DFT results

## β-Ga2O3 (C2/m), Mg on Ga's site next to S on O's site, charge +1, on the Ga site with 6 O at 1.94 to 2.07 Å and the O site with 3 Ga at 1.84 to 1.94 Å
r2SCAN results
remark: such values missed their lab check, which had only other elements
initial-state Ga 2p core-level binding energy shift relative to the pristine crystal for an atom 2.6 Å from the defect center: 0.54 eV
initial-state Ga 2p core-level binding energy shift relative to the pristine crystal for an atom 2.9 Å from the defect center: 0.87 eV
initial-state Ga 2p core-level binding energy shift relative to the pristine crystal for an atom 3.6 Å from the defect center: 0.79 eV
initial-state Ga 2p core-level binding energy shift relative to the pristine crystal for an atom 3.8 Å from the defect center: 0.05 eV
initial-state Ga 2p core-level binding energy shift relative to the pristine crystal for an atom 3.9 Å from the defect center: -0.01 eV
initial-state Ga 2p core-level binding energy shift relative to the pristine crystal for an atom 4.0 Å from the defect center: 0.78 eV

## gallium(III) nitride, vacancy–Sc defect pair (V_Ga–Sc_Ga), charge -3
r2SCAN results
remark: such values missed their lab check, which had only other elements
initial-state contribution to the Ga 2p XPS binding-energy shift from the pristine crystal, averaged over 2 atoms 2.8 Å from the defect centre: -1.37 eV
initial-state contribution to the Ga 2p XPS binding-energy shift from the pristine crystal, averaged over 2 atoms 3.5 Å from the defect centre: -1.38 eV
initial-state Ga 2p core-level binding energy shift relative to the pristine crystal for an atom 3.8 Å from the defect center: -1.24 eV
initial-state Ga 2p core-level binding energy shift relative to the pristine crystal for an atom 4.1 Å from the defect center: -1.36 eV
initial-state contribution to the Ga 2p XPS binding-energy shift from the pristine crystal, averaged over 2 atoms 4.4 Å from the defect centre: -1.35 eV